First-principles data

An O atom (bonded to 1 In and 2 Ga; 3.06 Å from the defect) at an O vacancy (charge +2; the missing O was bonded to 2 Ga; nearest metals Ga at 1.9 Å, Ga at 2.7 Å, Ga at 2.8 Å, In at 2.8 Å and Ga at 3.1 Å) in a-In-Ga-O (cation ratio In:Ga = 1:2) was studied in DFT-r2SCAN (remark: such values missed their lab check; a learned potential made the glass), where its oxygen-17 quadrupolar coupling C_Q equals 4.79 MHz and its quadrupolar asymmetry parameter η_Q equals 0.39.
Within DFT-r2SCAN, an O atom (bonded to 1 Ga and 2 Zn at 1.80 to 1.95 Å) in amorphous indium gallium zinc oxide with an atomic ratio of In:Ga:Zn = 2:1:2 (non-defective cell, melt-quench realization 6) (remark: such values missed their lab check; a learned potential made the glass; the sign means little, as η is near 1) is found to have an oxygen-17 quadrupolar coupling C_Q of 3.68 MHz and a quadrupolar asymmetry parameter η_Q of 0.99.
Within HSE06 on r²SCAN geometries, an O atom (bonded to 2 Ga and 2 Zn; 3.56 Å from the defect) at an O vacancy holding two H (charge +2; as one H on metal and a hydroxyl; the missing O was bonded to 2 Ga and 1 Zn; nearest metals Ga at 1.7 Å, Ga at 1.9 Å, Zn at 2.3 Å, Zn at 2.7 Å and Ga at 3.4 Å) in a-Ga-Zn-O (cation ratio Ga:Zn = 1:1) (remark: such values missed their lab check; a learned potential made the glass) is found to have an oxygen-17 quadrupolar coupling C_Q of 2.12 MHz.
Within DFT-r2SCAN, an O atom (bonded to 2 Ga and 1 Zn; 3.54 Å from the defect) at interstitial H (charge +1; as a hydroxyl; nearest metals Ga at 2.3 Å, Zn at 2.5 Å, Zn at 2.5 Å, Ga at 2.9 Å and Ga at 3.1 Å) in a-Ga-Zn-O (cation ratio Ga:Zn = 2:1) (remark: such values missed their lab check; a learned potential made the glass) is found to have an oxygen-17 quadrupolar coupling C_Q of 5.27 MHz and a quadrupolar asymmetry parameter η_Q of 0.23.
An O atom (bonded to 2 In and 2 Ga; 2.76 Å from the defect) at an O vacancy holding two H (charge 0; as two H on metals; the missing O was bonded to 2 In and 2 Ga; nearest metals Ga at 1.6 Å, Ga at 1.9 Å, In at 2.9 Å, In at 3.4 Å and In at 3.5 Å) in amorphous indium gallium zinc oxide with an atomic ratio of In:Ga:Zn = 3:2:1 was studied in DFT-r2SCAN (remark: such values missed their lab check; a learned potential made the glass; includes a lasting rearrangement of the glass; the sign means little, as η is near 1), where its oxygen-17 quadrupolar coupling C_Q equals 3.01 MHz and its quadrupolar asymmetry parameter η_Q equals 0.91.
Within DFT-r2SCAN, an O atom (bonded to 2 Ga and 1 Zn; 3.64 Å from the defect) at an O vacancy with one H 2.3 Å away (charge -1; as H on metal; the missing O was bonded to 2 Ga and 1 Zn; the metals nearest to the vacant site are Ga at 1.6 Å, Ga at 1.8 Å, Zn at 2.5 Å, Zn at 2.9 Å and Zn at 3.3 Å) in amorphous Ga-Zn oxide (Ga:Zn = 1:5) (remark: such values missed their lab check; a learned potential made the glass; metals trap two of the electrons, and in HSE06 such forms are almost never as stable as charge +1) is found to have an oxygen-17 quadrupolar coupling C_Q of 5.11 MHz and a quadrupolar asymmetry parameter η_Q of 0.75.
Within LAK on r²SCAN geometries, an O atom (bonded to 2 Ga and 1 Zn; 2.85 Å from the defect) at an O vacancy (charge +2; the missing O was bonded to 2 Ga and 1 Zn; nearest metals Ga at 2.0 Å, Ga at 2.3 Å, Ga at 2.6 Å, Zn at 2.7 Å and In at 3.4 Å) in amorphous indium gallium zinc oxide with an atomic ratio of In:Ga:Zn = 1:4:1 (remark: such values missed their lab check; a learned potential made the glass; includes a lasting rearrangement of the glass) is found to have an oxygen-17 quadrupolar coupling C_Q of 5.02 MHz.
Within DFT-r2SCAN, an O atom (bonded to 1 Ga and 2 Zn; 2.84 Å from the defect) at interstitial H (charge +1; as a hydroxyl; nearest metals Ga at 2.5 Å, Zn at 2.5 Å, Zn at 2.6 Å, In at 2.8 Å and Ga at 3.0 Å) in amorphous In-Ga-Zn oxide (In:Ga:Zn = 1:2:1) (remark: such values missed their lab check; a learned potential made the glass) is found to have an oxygen-17 quadrupolar coupling C_Q of 5.25 MHz and a quadrupolar asymmetry parameter η_Q of 0.62.